First-principles data

Crystal  Case  Functional  Remark  Minimum bond distance r_min(Si–Ni) [Å]  Longest Si–Ni bond [Å]  r(Si-Si) [Å]  Surface–adsorbate Si–N bond length [Å]
bare NiSi(010), in the setting Pnma, whose b is the shortest axis  surface Si atom (bonded to 4 Ni and Si, and to N of the adsorbate; level with the adsorbate-free surface's top heavy atom) beside intact adsorbed NH3, coverage 0.89 per nm²  r²SCAN+rVV10  the thin slab distorts; the surface is metastable, as it has a lower form  2.23  2.40  2.45  1.95